Computed values

With r²SCAN, we obtain for the In-Al compound InAl5 (P2/m) a volume of 17.5 Å³ per atom.